Calculated properties

[vdW-DF2] Ag2CuGeS4 [I-4, tetragonal]: formation energy = -0.36 eV/atom
[DFT (r2SCAN)] Cd2Mg3Sr [P6/mmm, hexagonal]: formation energy = -0.20 eV/atom
[hybrid DFT (HSE06)] BaF6KLa [P3, trigonal]: formation energy = -3.93 eV/atom
[WC] La2InGe [Fm-3m] (remark: doubtful: it includes the strain energy of another functional's geometry): formation energy = -0.54 eV/atom
[DFT (LDA)] As3Ga3InN [Amm2, orthorhombic] (remark: doubtful: it includes the strain energy of another functional's geometry): formation energy = -0.08 eV/atom
[DFT (r2SCAN)] Al2C4Ti3W3 [P3m1, trigonal]: formation energy = -0.59 eV/atom
[rev-vdW-DF2] ordered Ta0.5Nb0.5As1.25P0.75 [P1, triclinic] (remark: doubtful: it includes the strain energy of another functional's geometry): formation energy = -0.57 eV/atom
[DFT-PBEsol] Mg2In2BrCl5 [I4/mmm]: formation energy = -1.41 eV/atom
[DFT-PBEsol] AgAuEu2Mg4 [Amm2, orthorhombic]: formation energy = -0.37 eV/atom
[OFR2] Ti2TaW2N5 [P3m1]: formation energy = -1.12 eV/atom
[r2SCAN+D3(BJ)] H2AlI5 [P1]: formation energy = -0.59 eV/atom
[AM05] Co2NbSi2 [I4/mmm]: formation energy = -0.66 eV/atom
[hybrid DFT (HSE06)] B4ScTi2 [Immm, orthorhombic]: formation energy = -0.90 eV/atom
[WC] BaMg2O3 [Immm, orthorhombic]: formation energy = -2.87 eV/atom
[PET-MAD-S 1.6 (machine-learned potential)] ordered In0.5Al0.5As0.5Sb0.5 [P-4m2, tetragonal]: formation energy = -0.33 eV/atom
[DFT (r2SCAN)] Sr2IrPdN2 [Pmmm]: formation energy = -0.67 eV/atom
[hybrid DFT (HSE06)] Be2Mg2STe3 [Pmm2]: formation energy = -0.81 eV/atom
[DFT (LDA)] MgPb3S5Sn [R3m, rhombohedral]: formation energy = -0.74 eV/atom
[TPSS] Li5AlO4 [P2/m]: formation energy = -2.17 eV/atom
[DFT-PBEsol] AlAsB3N3 [Cm, monoclinic]: formation energy = -0.55 eV/atom
[SOGGA] Au2GeZn [Fm-3m, cubic]: formation energy = 0.01 eV/atom
[SevenNet-0 (machine-learned potential)] O5SbTa [P4/n, tetragonal]: formation energy = -2.02 eV/atom
[PET-OMat-S (machine-learned potential)] TiZnZr4 [P4/mmm, tetragonal]: formation energy = -0.05 eV/atom
[MS-B86bl] rucklidgeite (Bi2PbTe4) (remark: doubtful: it includes the strain energy of another functional's geometry): formation energy = -0.26 eV/atom; vs lab value: formation enthalpy = -150 kJ/mol
[hybrid DFT (HSE06)] CuMg2Sn [P4/mmm, tetragonal] (remark: doubtful: it relaxed to a cell whose proportions differ from the given one's by over 8%): formation energy = -0.07 eV/atom
[hybrid DFT (HSE06)] BaLi2Se2 [I4/mmm]: formation energy = -1.72 eV/atom
[MACE-MPA-0 (machine-learned potential)] Sr2TlInCl6 [R3]: formation energy = -1.97 eV/atom
[DFT (r2SCAN)] ordered AlP0.4As0.4Sb0.2 [Imm2, orthorhombic]: formation energy = -0.57 eV/atom
[PET-OMat-S (machine-learned potential)] CuRu [I4_1/amd, tetragonal]: formation energy = 0.24 eV/atom
[DFT (r2SCAN)] Ru3W5 [P4/mmm, tetragonal]: formation energy = 0.29 eV/atom
[hybrid DFT (HSE06)] CaIn4Sb2 [C2/m, monoclinic]: formation energy = -0.22 eV/atom
[hybrid DFT (HSE06)] AgAuCu2 [Pmmm, orthorhombic] (remark: doubtful: it includes the strain energy of another functional's geometry): formation energy = -0.01 eV/atom